Calculated properties

When a defect-free Si-O bonding site near the interface of an a-SiO2 film on a-InGaZnO4 (model 2) (2.1 Å into the amorphous SiO2 from interface 1, total charge 0, reaction: Si-O + H2 → Si-H + H-O) is calculated with HISS + transition-state theory with a kT/h prefactor (remark: one path at one site in one model; may include a change elsewhere in the stack; not checked against measurements), the log10 k_−1 (k_−1 in s⁻¹, reverse step, ZPE-corrected) at 125 °C is 2.8 and the log10 k_−1 (k_−1 in s⁻¹, reverse step, ZPE-corrected) at 400 °C is 7.1.
When a Si dangling bond (backed by three Si, a centre of the Pb family) near the interface of Si(110)/SiO2 interface (0.9 Å into the Si from interface 1, total charge 0, reaction: Si• + H2O → Si-OH + H) is calculated with RPBE + transition-state theory with a kT/h prefactor (remark: one path at one site in one model; the bonds that change differ from those named; the released atom ends up bonded, not free; not checked against measurements), the log10 k_−1 (k_−1 in s⁻¹, reverse step, ZPE-corrected) at 125 °C is 3.1 and the log10 k_−1 (k_−1 in s⁻¹, reverse step, ZPE-corrected) at 400 °C is 7.4.